{"compound": "Rb2ScAl9C2Se12", "space_group": "P-4m2, No. 115", "system": "(100) slab", "method": "r2SCAN", "remark": "may be polar", "E_surf [J m⁻²]": 0.78}
{"compound": "Li2TlCa4InO8", "space_group": "P2", "method": "r2SCAN+rVV10", "modulus of rigidity [GPa]": 69, "Young's modulus E [GPa]": 173}
{"compound": "CsNa2Ba2H5I2", "space_group": "I4/mmm, No. 139", "method": "r2SCAN", "net magnetic moment μ [Bohr magnetons per atom]": 0.00}
{"compound": "TbFeSi", "space_group": "P4/nmm", "system": "(001) surface, no spin", "method": "PBEsol", "work function Φ [eV]": 2.75}
{"compound": "NaMn3Si3", "space_group": "P63/m, No. 176", "method": "r2SCAN", "D_calc [g/cm³]": 4.48, "decomposition energy (negative if stable) [meV per atom]": 403, "cohesive energy E_c [eV atom⁻¹]": 3.42, "DOS at the Fermi level [per eV per atom]": 0.28}
{"compound": "Ir3PtSn4", "space_group": "R3, No. 146", "method": "r2SCAN", "D_calc [g/cm³]": 14.50, "decomposition energy (negative if stable) [meV per atom]": 234, "cohesive energy E_c [eV atom⁻¹]": 5.13, "DOS at the Fermi level [per eV per atom]": 0.35}
{"compound": "Mg3Cd3Zn2S8", "space_group": "R3m, No. 160", "method": "r2SCAN+rVV10", "net magnetic moment μ [Bohr magnetons per atom]": 0.00}
{"compound": "orthorhombic bismuth sulfide", "method": "vdW-DF-cx", "formation energy per atom [eV atom⁻¹]": -0.43, "experimental value": "formation enthalpy -143.1 kJ/mol (orthorhombic, 298 K)"}